First-principles data

At the r²SCAN+SOC level, Ta4W5 in No. 139 (remark: doubtful: it includes the strain energy of another functional's geometry) shows an enthalpy of formation of -0.1 eV per atom.

At the AM05 level, Pt4Au5 in No. 139 (remark: doubtful: it includes the strain energy of another functional's geometry) shows an enthalpy of formation of 0.1 eV per atom.